DFT results

Crystal & Symmetry & Case & Theory & Remark & Result \\
\hline
tantalum occupying one tungsten site in a single layer of 2H-WSe2 in vacuum with both in-plane lattice constants reduced by 2% & - & - & dielectric-dependent range-separated hybrid r2SCAN & depends on the cell's size; such values missed their lab check & E(0/-1) - E_VBM 0.83 eV; E_CBM - E(0/-1) 1.84 eV; defect level ε(0/-1) with respect to the vacuum level -4.87 eV \\
hexagonal lanthana & P-3m1, #164 & Ni on the La site (Ni_La), net spin 3 μB at charge 0 and 2 μB at charge -1 & DD-r2SCAN & - & E(0/-1) - E_VBM 2.01 eV; E_CBM - E(0/-1) 4.02 eV \\
interstitial Ni in OH-containing a-SiO2 at one OH group per six Si & - & mean over cells' lowest sites & PBEsol on r2SCAN geometries & not checked against measurements; the glass is a bond-switching model & E(+2/+1) - E_VBM 1.05 eV; E(+1/0) - E_VBM 3.54 eV; E(0/-1) - E_VBM 4.04 eV \\
H-adatom-decorated Ru_Mo in isolated 1L 2H-MoS2 & - & - & HSE06 hybrid DFT & such values missed their lab check & E(+1/0) - E_VBM 1.05 eV; E_CBM - E(+1/0) 1.17 eV; defect level ε(+1/0) with respect to the vacuum level -5.32 eV; E(0/-1) - E_VBM 1.90 eV; E_CBM - E(0/-1) 0.32 eV; defect level ε(0/-1) with respect to the vacuum level -4.47 eV \\